{"compound": "Ba3Si", "space_group": "Cmcm, no. 63", "method": "r2SCAN+rVV10", "layer exfoliation energy [meV Å⁻²]": 49.3, "exfoliation energy without dispersion correction [meV Å⁻²]": 41.0}
{"compound": "Cu5CdSi8O20(OH)4", "space_group": "P-1, no. 2", "method": "r2SCAN+U+rVV10", "layer exfoliation energy [meV Å⁻²]": 15.8}
{"compound": "MnSb10Te7", "space_group": "P-3m1, no. 164", "method": "r2SCAN+rVV10", "layer exfoliation energy [meV Å⁻²]": 27.7, "exfoliation energy without dispersion correction [meV Å⁻²]": 9.8}
{"compound": "PdInTe4", "space_group": "P2/m", "method": "r2SCAN+rVV10", "layer exfoliation energy [meV Å⁻²]": 37.4, "exfoliation energy without dispersion correction [meV Å⁻²]": 20.6}
{"compound": "GeS", "space_group": "P63mc, no. 186", "method": "optB86b-vdW", "layer exfoliation energy [meV Å⁻²]": 27.7}
{"compound": "GaTi4Se8Cl3", "space_group": "P3m1, no. 156", "method": "r2SCAN+rVV10", "layer exfoliation energy [meV Å⁻²]": 16.8, "exfoliation energy without dispersion correction [meV Å⁻²]": 5.3}
{"compound": "Li3Zr2Ir4Te12", "space_group": "P-3m1, no. 164", "method": "r2SCAN+D4", "layer exfoliation energy [meV Å⁻²]": 50.0, "exfoliation energy without dispersion correction [meV Å⁻²]": 30.7}
{"compound": "TeSe4", "space_group": "Cc, no. 9", "method": "r2SCAN+D4", "layer exfoliation energy [meV Å⁻²]": 13.8, "exfoliation energy without dispersion correction [meV Å⁻²]": 3.5}
{"compound": "Ra5Hg3Sb", "space_group": "Cmmm, no. 65", "method": "r2SCAN+rVV10", "layer exfoliation energy [meV Å⁻²]": 37.6, "exfoliation energy without dispersion correction [meV Å⁻²]": 28.2}
{"compound": "Ta3S4", "space_group": "P-3m1", "method": "r2SCAN+rVV10", "layer exfoliation energy [meV Å⁻²]": 24.9, "exfoliation energy without dispersion correction [meV Å⁻²]": 3}
{"compound": "CsTa3Ni4Sb2", "space_group": "P4/nmm, no. 129", "method": "r2SCAN+rVV10", "layer exfoliation energy [meV Å⁻²]": 22.3}
{"compound": "HgSbAs", "space_group": "R3m, no. 160", "method": "r2SCAN+D4", "layer exfoliation energy [meV Å⁻²]": 19.3, "exfoliation energy without dispersion correction [meV Å⁻²]": 8.7}
{"compound": "TiVTe4", "space_group": "P2/m", "method": "r2SCAN+D4", "layer exfoliation energy [meV Å⁻²]": 18.1, "exfoliation energy without dispersion correction [meV Å⁻²]": 5.8}
{"compound": "Fe2Si4O11", "space_group": "P-1, no. 2", "method": "r2SCAN+U+rVV10", "layer exfoliation energy [meV Å⁻²]": 14.0}
{"compound": "PdInTe2", "space_group": "P-3m1", "method": "r2SCAN+rVV10", "layer exfoliation energy [meV Å⁻²]": 17.2}
{"compound": "Hf4Te5", "space_group": "P63/mmc, no. 194", "method": "r2SCAN+D3", "layer exfoliation energy [meV Å⁻²]": 30.4, "exfoliation energy without dispersion correction [meV Å⁻²]": 6.6}
{"compound": "Mo2CCl2", "space_group": "P-3m1, no. 164", "method": "r2SCAN+rVV10", "layer exfoliation energy [meV Å⁻²]": 19.2, "monolayer ionization potential [eV]": 4.79, "net magnetic moment per unit area of a freestanding monolayer [μB per nm²]": 0, "calculated ΔE (lowest direct gap − fundamental gap, free-standing 1L) [eV]": 0.21, "calculated ΔEg (free-standing 1L − bulk) [eV]": 0.08}
{"compound": "PbBi2O4", "space_group": "P21, no. 4", "method": "optB86b-vdW", "layer exfoliation energy [meV Å⁻²]": 20.5}
{"compound": "1T-TaS2", "space_group": "P-3m1, no. 164", "method": "r2SCAN+rVV10", "layer exfoliation energy [meV Å⁻²]": 23.2, "exfoliation energy without dispersion correction [meV Å⁻²]": 4.5}
{"compound": "TiVO4", "space_group": "Pmm2", "method": "r2SCAN+rVV10", "layer exfoliation energy [meV Å⁻²]": 25.9, "exfoliation energy without dispersion correction [meV Å⁻²]": 7.4}
{"compound": "1T-NbTe2", "method": "r2SCAN+rVV10", "layer exfoliation energy [meV Å⁻²]": 24.3}
{"compound": "Mg2Nb2CSe2Cl2", "space_group": "P-3m1", "method": "optB86b-vdW", "layer exfoliation energy [meV Å⁻²]": 17.9}
{"compound": "Sc2NCl2", "space_group": "R-3m, no. 166", "method": "r2SCAN+rVV10", "layer exfoliation energy [meV Å⁻²]": 16.7}
{"compound": "CoHPO3·H2O", "space_group": "Pca21, no. 29", "method": "r2SCAN+U+rVV10", "layer exfoliation energy [meV Å⁻²]": 47.4}